Crystal	Symmetry	Functional	Remark	Magnetization M [Bohr magnetons per atom]
K2Y2FeO5	P1	r2SCAN+U	-	0.00
Ir2In5	I4/mmm	r2SCAN meta-GGA	-	0.00
PmPd2Bi	Fm-3m	r2SCAN meta-GGA	4f moments left out	0.00
PSCl3	P6_3mc	r2SCAN+D4	-	0.00
ThScSb	I4/mmm	r2SCAN meta-GGA	-	0.00
K3AgS2	P4_2/mcm	HSEsol	-	0.00
Ba2LuFe3O8	P4/mmm	r2SCAN+U	-	0.00
PdPb7	I4/m	r2SCAN meta-GGA	-	0.00
Bi4NiCoO8	Pba2	r2SCAN+U	-	0.00
Gd2Ir3Ga	R-3m	DFT (PBE)	-	0.00
RbVF3	Pm-3m	HSE06 hybrid DFT	-	0.00
Cs2LiInF6	P-3m1	r2SCAN meta-GGA	-	0.00
SrMnO3	Pm-3m	r2SCAN+U+rVV10	-	0.00
LiMnF3	Pna2_1	DFT (PBE)	-	0.00
LiAu2	Pnma	r2SCAN meta-GGA	-	0.00
K2AgTaSe4	Fddd	r2SCAN meta-GGA	-	0.00
ScZrP2	R-3m	r2SCAN meta-GGA	-	0.00
BaHgO2	R-3m	r2SCAN+rVV10	-	0.00
HfNiB2	Pnma	r2SCAN meta-GGA	-	0.00
rhombohedral SrUO4	-	r2SCAN meta-GGA	-	0.00
MoRu2Zn	Fm-3m	r2SCAN meta-GGA	-	0.00
orthorhombic LuMnO3	-	r2SCAN+U	-	0.80
SrPt2Si	Cmcm	DFT (PBE)	-	0.00
LaVN2	P4/nmm	DFT (PBE)	-	0.00